First-principles data

Compound	Space group	Method	Remark	ΔE_f [eV/atom]
ScPtSn	P-62m	PET-OMAD-S (machine-learned potential)	-	-1.04
CdHgZnS3	P21	LDA	doubtful: it includes the strain energy of another functional's geometry	-0.61